Simulation summary

r2SCAN run on monoclinic Ga2SSe2 (C2/m), lattice parameters set to Sc2SSe2 values finished: harmonic mean of the directional hole effective masses = 0.623 m0
r2SCAN run on rhombohedral Cd5Zn2S6Se (R3m) finished: harmonic mean of the directional hole effective masses = 0.385 m0
vdW-DF run on tetragonal LiCd2InSe4 (I-42m) finished: harmonic mean of the directional hole effective masses = 0.353 m0
r2SCAN run on tetragonal ordered In0.5Al0.5P (P-4m2), at 2 GPa finished: harmonic mean of the directional hole effective masses = 0.288 m0
r2SCAN+D3(BJ) run on monoclinic C2H6Hg2O6S2 (C2/c), at 6 GPa (remark: doubtful) finished: harmonic mean of the directional hole effective masses = 1.722 m0
r2SCAN run on rhombohedral InF3 (R-3c), -1% isotropic strain within the (0001) plane (remark: doubtful) finished: harmonic mean of the directional hole effective masses = 3.153 m0
r2SCAN run on trigonal Cd3Be3S2Se4 (P3m1) finished: harmonic mean of the directional hole effective masses = 0.498 m0
LDA (VWN) run on NiAs-type MgTe (P63/mmc), +4.5% isotropic strain within the (0001) plane finished: harmonic mean of the directional hole effective masses = 0.198 m0
mBJ run on monoclinic Y4SiO8 (C2/m) (remark: doubtful) finished: harmonic mean of the directional hole effective masses = 6.957 m0
AM05 run on monoclinic MgZnTiO4 (Cm) finished: harmonic mean of the directional hole effective masses = 1.037 m0
r2SCAN run on monoclinic MgZn2Cl6 (C2/m) (remark: doubtful) finished: harmonic mean of the directional hole effective masses = 1.518 m0
r2SCAN run on orthorhombic SrTiO3 (Amm2), lattice parameters set to BaTiO3 values finished: harmonic mean of the directional hole effective masses = 1.343 m0
r2SCAN run on monoclinic Sr5O4Se (C2/m) (remark: doubtful) finished: harmonic mean of the directional hole effective masses = 0.714 m0
LDA run on monoclinic CaSb4 (P21/c) (remark: doubtful) finished: harmonic mean of the directional hole effective masses = 0.447 m0
r2SCAN run on ScNbO4 (I41/a) finished: harmonic mean of the directional hole effective masses = 1.848 m0, E − E(P-4m2) = -110.8 meV atom⁻¹
HLE17 run on Hf3S5Se (Cm), +0.75% shear strain between [010] and [100] finished: harmonic mean of the directional hole effective masses = 0.409 m0
revTPSS run on tetragonal Sr3HfTiO7 (I4mm) finished: harmonic mean of the directional hole effective masses = 1.383 m0
PBEsol run on ilmenite-type ZnSiO3 (R-3), +1% biaxial strain in the (10-10) plane (remark: doubtful) finished: harmonic mean of the directional hole effective masses = 1.886 m0
rVV10 run on triclinic C12H10Cl2HgN2O4 (P-1), at 1 GPa (remark: doubtful) finished: harmonic mean of the directional hole effective masses = 2.007 m0
r2SCAN run on orthorhombic Zn2SbPO6 (Cmcm) (remark: doubtful) finished: harmonic mean of the directional hole effective masses = 1.441 m0
PBEsol run on orthorhombic AgGaO2 (Pna21), -1% isotropic strain within the (100) plane (remark: doubtful: the gap is so narrow that the bands may be inverted) finished: harmonic mean of the directional hole effective masses = 5.482 m0
rVV10 run on monoclinic C10H10F6ClN2P (C2/m) (remark: doubtful) finished: harmonic mean of the directional hole effective masses = 6.325 m0
r2SCAN run on orthorhombic MgV2O5 (Cmcm), at 9 GPa (remark: doubtful) finished: harmonic mean of the directional hole effective masses = 4.633 m0
LDA run on trigonal Ga5Al3Te3Se5 (P3m1) finished: harmonic mean of the directional hole effective masses = 0.248 m0
PBEsol run on KInP2S7 (C2), at 2 GPa (remark: doubtful) finished: harmonic mean of the directional hole effective masses = 1.089 m0
WC run on monoclinic Au2HgSiS3Se (Cm) finished: harmonic mean of the directional hole effective masses = 0.433 m0
TM run on orthorhombic SrMg2O3 (Immm) finished: harmonic mean of the directional hole effective masses = 0.883 m0
r2SCAN+rVV10 run on orthorhombic Ba3ZrTi2O9 (Amm2), at 6 GPa (remark: doubtful) finished: harmonic mean of the directional hole effective masses = 1.377 m0
LDA run on Cu2MgSiSSe3 (Cm) finished: harmonic mean of the directional hole effective masses = 0.380 m0
LDA run on cubic LiLuNiGe (F-43m), lattice parameters set to LiLuNiSi values finished: harmonic mean of the directional hole effective masses = 0.323 m0, max. atomic spin moment ms = 0.000 Bohr magnetons
PBEsol run on orthorhombic PbAl2ZrO6 (Amm2) (remark: doubtful) finished: harmonic mean of the directional hole effective masses = 1.239 m0
PBEsol run on rhombohedral CaCdC2O6 (R-3) finished: harmonic mean of the directional hole effective masses = 1.956 m0